First-principles data

Within r2SCAN, ordered Ba₀.₇₅Sr₀.₂₅Sn₃ in No. 25 is found to have a states at Fermi level with spin-orbit coupling of 0.38 per eV per atom.